First-principles data

PBE0@PBE run on BaAl2SnO6 (R32, #155), under 7.5 GPa finished: calculated smallest direct gap = 2.392 eV